compound, functional, remark, result
hexagonal C(0001) grown on tetragonal InGaAs2(100) [zincblende (110)], r2SCAN+rVV10, this method failed a lab check: work of separation, ideal work of separation 0.258 J m⁻²
"orthorhombic perovskite BaTiO3(010) grown on tetragonal SnO2(110), lattice match 2", r2SCAN+rVV10, -, ideal work of separation 1.69 J m⁻²; minimum distance across the interface d_min 2.02 Å; interface dipole barrier -1.53 eV